copper(I) tetracyanoborate (CuBC₄N₄) (P-43m) by GW (G₀W₀@r2SCAN) -> calculated band gap 5.05 eV
cerium iridium germanide (CeIr₂Ge₂) (P4/nmm), (100) facet, thickness t = 8.4 Å by DFT (r2SCAN) -> calculated band gap 0.00 eV
InAsS₃Se (P1) by PBEsol+D3(BJ) -> calculated band gap 1.54 eV
LaHS₂ (P2₁/m), (010) facet, thickness t = 13.2 Å by HSEsol -> calculated band gap 3.63 eV
Ti-Nb-Co-Cu compound TiNbCo₂Cu (Pmc2₁) by HSEsol -> calculated band gap 0.00 eV
Al₄GaAs₂Sb₃ (Cm), (010) facet, thickness t = 6.3 Å by hybrid DFT (HSE06) -> calculated band gap 0.69 eV
HfTeH2 (R3m), (11-20) surface, 5.3 Å film by LAK -> calculated band gap 1.12 eV
niobium cobalt silicide (NbCoSi) (R-3m) by DFT (LDA) (remark: doubtful: the gap is so narrow that the bands may be crossed or inverted) -> calculated band gap 0.04 eV
hafnium monoboride (HfB) (Cmcm), (001) facet, thickness t = 9.6 Å by HISS -> calculated band gap 0.00 eV; vs experiment: bulk HfB (cubic, Fm-3m): band gap 0 eV (a metal, no gap)
AgPdZnSi2 (C2) by hybrid DFT (HSE06) -> calculated band gap 0.00 eV
Al5Si (P-62m), (10-10) surface, 12.7 Å film by HSE12s -> calculated band gap 0.00 eV
lanthanum copper gold germanide (LaCuAuGe₂) (I-4m2), (100) facet, thickness t = 10.7 Å by DFT (LDA) -> calculated band gap 0.00 eV
Ir-Co compound IrCo, (010)-oriented film, film thickness ca. 8 Å, {0001} surface in the underlying hexagonal setting by WC -> calculated band gap 0.00 eV
NbVO4 (Pmc21) by hybrid DFT (HSE06) -> calculated band gap 2.16 eV
La3PdGa3Ge2 (P-62m), (10-10) surface, 6.3 Å film by hybrid DFT (HSE06) -> calculated band gap 0.00 eV
LuIrAl (P-62m) by hybrid DFT (HSE06) -> calculated band gap 0.00 eV
iridium nickel boride (IrNi₃B₂), (100)-oriented film, thickness ≈ 11 Å, indexed as {111} in the underlying cubic cell by hybrid DFT (HSE06) -> calculated band gap 0.00 eV
CuSnBiSe3 (P21/m), (001) surface, 8.8 Å film by BEEF-vdW -> calculated band gap 0.64 eV
Ca₄BaTe₃Se₂ (Cm) by hybrid DFT (HSE06) -> calculated band gap 2.35 eV
LiCuRuBr6 (R3) by rev-vdW-DF2 (remark: doubtful: the gap is so narrow that the bands may be crossed or inverted) -> calculated band gap 0.08 eV
TiMoC, (11-20) film, about 8 Å thick, with Hf for the outermost Ti by DFT (r2SCAN) -> calculated band gap 0.00 eV
AgH3NBr (P21/m), (010) surface, 5.9 Å film by hybrid DFT (HSE06) -> calculated band gap 3.79 eV
Ga2O3 (Pbcn), (100) surface, 14.7 Å film by r2SCAN+D3(BJ) (remark: doubtful: the cell isn't fully relaxed) -> calculated band gap 3.04 eV; vs experiment: bulk Ga2O3 (β, C2/m): optical gap 4.7 eV (single crystal, (100) face, UV transmission)
Ga₂AsBi (I-42d), (110) facet, thickness t = 6.4 Å by DFT (r2SCAN) (remark: doubtful: the gap is so narrow that the bands may be crossed or inverted) -> calculated band gap 0.12 eV